DFT results

Formula, Symmetry, System, Method, Result
BaTeS2, "P-421m, #113", "(100) surface, 10.8 Å thick film", HSE06@PBE, computed Eg^dir 1.952 eV
Y2LuScO6 (yttrium lutetium scandium oxide), "R3, #146", -, MACE-MPA-0 (machine-learned potential), transverse elastic wave velocity in the polycrystal 3.430 km s⁻¹; Debye temperature from elastic constants 476.0 K